First-principles data

Compound	Symmetry	Case	Functional	Remark	E_form [eV]
Nb8CN3	P-3m1, no. 164	neutral point defect C_N (site 2 of 2), 48-atom supercell, elemental reference states	DFT-r2SCAN	-	0.73
CaMgCu	P31m, no. 157	neutral point defect Ca_i, 27-atom supercell, elemental reference states	DFT-HSE06	doubtful: it includes the strain energy of another functional's geometry	2.80